1. Fe_Ti at the 180° domain wall parallel to (110) in the tetragonal phase of PbTiO₃, strained to match SrTiO₃ in a and b, defect carrying charge -1 at (0.5, 0.5, 0.5) in units of the non-polar parent's lattice vectors, sheet density of one defect per 91 Å² of wall: LDA on r2SCAN+rVV10 geometries (remark: not checked against measurements; may not be converged with the cell's length) energy barrier for moving the defect-free domain wall over the same wall area 0.373 eV